We ran rev-vdW-DF2 on r²SCAN+rVV10 geometries on one Ni atom on defect-free freestanding single-layer 1H-WSe2 (remark: not checked against measurements) and found that its penetration barrier through the sheet from the landing site is 1.48 eV. When one Pt atom on a free-standing InSe monolayer missing one Se atom from its upper face is calculated with HSE06+rVV10 on r²SCAN+rVV10 geometries (remark: not checked against measurements; a trap on the path costs more to leave; from below, a trap on the path costs more to leave), the activation energy for passing through the sheet from above, starting from the landing site is 2.06 eV and the bottom-to-top penetration barrier (Eb) from the as-landed adsorbed state is 0.44 eV. When lone Ru atom on a substrate-free h-BN monolayer with a four-atom hole left by taking out one B and its three nearest neighbours is calculated with r²SCAN+rVV10 (remark: not checked against measurements; the atom falls into the opening, which then holds it; leaving the opening costs more), the penetration barrier through the sheet from the landing site is 0.00 eV. When single magnesium atom on free-standing graphene with a V6 hexavacancy (one ring) is calculated with r²SCAN+rVV10 (remark: not checked against measurements; the atom falls into the opening, which then holds it; leaving the opening costs more), the penetration barrier through the sheet from the landing site is 0.00 eV.